Calculations on rhenium in place of an ruthenium atom in amorphous Ru<sub>70</sub>Ta<sub>30</sub> (site-averaged) with RPBE on r2SCAN geometries (remark: not checked against measurements; a learned potential made the glass) yield a substitution energy (against bulk Re and bulk Ru) of 0.18 eV. With r2SCAN ΔSCF on HSE06 geometries, we obtain for a Hf atom (bonded to 6 O at 2.02 to 2.26 Å; 3.1 Å from the defect's centre; 3.6 Å into the amorphous HfO2 from the interface) at an O vacancy with added S (charge +6; 2.2 Å into the amorphous HfO2 from the interface) in a stack of amorphous HfO2 on amorphous In2O3 (remark: atoms' shifts narrowly missed their lab check; one small model of the interface; includes a wider rearrangement of the stack; the frozen core made Hf's shifts 21% too large in test molecules) a core-level Hf 4f binding-energy shift (relative to the same atom without the defect) of 1.12 eV. Calculations on an O atom (bonded to 2 Ga and 1 Zn; 3.83 Å from the defect) at interstitial H (charge +1; as a hydroxyl; nearest metals Ga at 2.5 Å, Ga at 2.6 Å, Ga at 3.1 Å, Ga at 3.4 Å and Ga at 3.5 Å) in amorphous Ga-Zn oxide (Ga:Zn = 5:1) with r2SCAN meta-GGA (remark: not checked against measurements; a learned potential made the glass; without the cell's charged background, about 0.2 eV higher per unit of positive charge; with the core hole its sign may differ) yield an initial-state O 1s binding-energy shift (relative to its element's mean in the defect-free film) of -0.25 eV and an initial-state O 1s binding-energy shift (relative to the same atom without the defect) of 0.15 eV. With PBEsol ΔSCF on HSE06 geometries, we obtain for an O atom (bonded to 1 H at 1.00 Å, 1 C at 1.52 Å and 1 Si at 1.84 Å; bonded to the added H; 1.1 Å into the amorphous SiO2 from the interface) at interstitial H (charge +1; 1.3 Å into the amorphous SiO2 from the interface) in a stack of 4H-SiC(1-100) with an overlayer of SiO<sub>2</sub> (remark: atoms' shifts narrowly missed their lab check; one small model of the interface) a core-level O 1s binding-energy shift (relative to the mean line inside the amorphous SiO2 without the defect) of 2.52 eV, an initial-state part of the O 1s shift (relative to the mean line inside the amorphous SiO2 without the defect) of 3.39 eV and a final-state (screening) part of the O 1s shift (relative to the mean line inside the amorphous SiO2 without the defect) of -0.87 eV. Calculations on the La<sub>Hf</sub>–Zr<sub>Hf</sub> center in monoclinic HfO<sub>2</sub> (charge +1, spin 1, about C1 symmetry, nucleus: La with 7 O at 2.31 to 2.42 Å, part of the defect, 2.34 Å from the atom with the most spin) with DD-PBE0 on HSE06 geometries (remark: the isotropic part lacks core polarization) yield an isotropic ¹³⁹La hyperfine coupling a of 92.3 MHz and an axial ¹³⁹La hyperfine coupling b (A∥ = a + 2b) of -17.4 MHz. Calculations on the Si<sub>2</sub>Cl<sub>6</sub> adsorbate on a C54-type TiSi<sub>2</sub>(111) slab with Si termination and 3.7 preadsorbed N(CH<sub>3</sub>)<sub>2</sub> per nm² (A = 1.36 nm²) with RPBE//rev-vdW-DF2 (remark: the same calculation in rev-vdW-DF2 missed its lab check on clean surfaces) yield an adsorption energy (negative if bound) of 0.31 eV and a change in adsorption energy from the clean surface (positive if weaker) of -0.07 eV. With r2SCAN+rVV10, we obtain for the reaction Si-O + HBr → Si-Br + H-O of one molecule with one Si-O bond in B/P co-doped amorphous silica (3 B and 2 P per 14 Si, Si<sub>28</sub>B<sub>6</sub>P<sub>4</sub>O<sub>75</sub> supercell) (at one 1.62 Å bond picked for a low transition state, with the attacked Si bonded to 4 O, and the leaving O to 1 B and 1 Si at an angle of 123° to the bond, with the molecule beside it, before it reacts) (remark: the glass is a bond-switching model) a distance from the attacked Si to the leaving O of 1.63 Å, a distance from the attacked Si to the molecule's Br of 3.58 Å, a distance from the molecule's Br to the transferred H of 1.43 Å and a distance from the leaving O to the transferred H of 2.06 Å. Calculations on an O atom (in ClMoO2; bonded to Mo, and to Si of the surface; one of 2 alike) of reacted MoO2Cl2 (split into ClMoO2 (on Si) and Cl (on Si)) on bare Si(100), with buckled dimers (p(2×2)) (coverage 0.85 per nm²) with r2SCAN ΔSCF on r2SCAN+rVV10 geometries (remark: not checked against measurements; other products may be lower) yield a core-level O 1s binding-energy shift (relative to O bonded to Mo in gaseous MoO2Cl2) of -2.69 eV, an initial-state part of the O 1s shift (relative to O bonded to Mo in gaseous MoO2Cl2) of -0.85 eV and a final-state (screening) part of the O 1s shift (relative to O bonded to Mo in gaseous MoO2Cl2) of -1.84 eV. Calculations on the reaction Sc(Me-amd)Cp2* → Sc(cyclo[CCHCHCHCH])(Me-amd)(Cp)* + H* on Al/Sc-terminated Al3Sc(111) precovered with 2.0 (Cp) per nm² (2.03 nm² cell, Me-amd: N,N'-dimethylacetamidinate) with RPBE//rev-vdW-DF2 (remark: any barrier to entering the layer is left out) yield an energy of the transition state relative to the gas-phase reactant of 2.19 eV. Calculations on a Zn atom (bonded to 5 O; 3.64 Å from the defect) at interstitial H (charge -1; as H on metal; nearest metals Zn at 1.6 Å, Zn at 1.7 Å, Zn at 2.7 Å, In at 2.9 Å and Zn at 3.2 Å) in amorphous indium zinc oxide with an atomic In:Zn ratio of 1:3 with r2SCAN meta-GGA (remark: such values missed their lab check; a learned potential made the glass; usually not the lowest form at this charge; includes a lasting rearrangement of the glass) yield a quadrupole coupling C_Q of ⁶⁷Zn of 28.7 MHz and a field-gradient asymmetry η of 0.54. With TASK, we obtain for an In vacancy near the interface of Al2O3 on In0.5Ga0.5As(110) (7.0 Å into the In0.5Ga0.5As from interface 2, the lower (110) face of In0.5Ga0.5As against Al2O3, at a site bonded to 4 As) (remark: one site in one model; one charge is only metastable; the defect moves or rebonds away from this site; the same calculation in HSE06 missed its lab check) a transition level above valence band of In0.5Ga0.5As (+3/+1) of -0.15 eV and a transition level above valence band of In0.5Ga0.5As (+2/+1) of -0.45 eV. Calculations on CF3CCHC(CF3)O adsorbed on Al/Cu-terminated θ-CuAl2(101) with rev-vdW-DF2 yield a net Bader charge on the adsorbate of -2.17 e, a work function change on adsorption (one adsorbate per 1.88 nm²) of 0.42 eV and a highest harmonic wavenumber of the adsorbate of 3056 cm-1.